Calculated properties

PBE+rVV10L run on yttrium diboride, film with its surfaces parallel to the (11-20) planes, around 12 angstroms thick, outermost yttrium swapped out for scandium finished: electronic DOS in a window of about ±0.2 eV centered on the Fermi energy = 0.359 states/eV per atom
PBE run on orthorhombic VCoSi (100) [Pnma, orthorhombic], 8.9 Å thick film finished: electronic DOS in a window of about ±0.2 eV centered on the Fermi energy = 0.862 states/eV per atom